DFT results

| Crystal | Space group | Case | Functional | Remark | Result |
|---|---|---|---|---|---|
| gallium monoarsenide | F-43m | interstitial Li at the core of the 90° Shockley partial dislocation with As core atoms, Burgers vector 1/6⟨112⟩, line along ⟨110⟩, glide plane (111), core structure: glide set, with the double-period reconstruction, one defect per 16.0 Å of line | HSE06 on r2SCAN geometries | not checked against measurements | most stable charge state (at the core, Fermi level at mid-gap) -3 e; most stable charge state (in the bulk, Fermi level at mid-gap) 1 e |
| an extra Rh atom in amorphous La2Si2O7 | - | Fermi level at mid-gap | DD-PBE0 on r2SCAN geometries | not checked against measurements; a learned potential made the glass | most stable charge state 1 e |
| aluminium antimonide | F-43m | C_Sb substitutional defect at a 30° Shockley partial with Al core, Burgers vector 1/6⟨112⟩, line along ⟨110⟩, glide plane (111), core structure: glide set, with its core atoms paired along the line, one defect per 17.5 Å of line | HSE06 on r2SCAN geometries | not checked against measurements | most stable charge state (at the core, Fermi level at mid-gap) -1 e; most stable charge state (in the bulk, Fermi level at mid-gap) -1 e |
| carborundum | P6_3mc | nitrogen on the silicon sublattice at the Si core of a basal 90° Shockley partial, 4H polytype, Burgers vector 1/3⟨1-100⟩, line along ⟨11-20⟩, glide plane (0001), core structure: glide set, with the double-period reconstruction, one defect per 12.3 Å of line | HSE06 on r2SCAN geometries | not checked against measurements | most stable charge state (at the core, Fermi level at mid-gap) 0.00 e; most stable charge state (in the bulk, Fermi level at mid-gap) 1 e; transition level above the bulk valence band (+1/0, at the core) 1.20 eV; transition level above the bulk valence band (0/-1, at the core) 1.88 eV; transition level above the bulk valence band (+1/0, in the bulk) 1.83 eV; transition level above the bulk valence band (0/-1, in the bulk) 2.13 eV |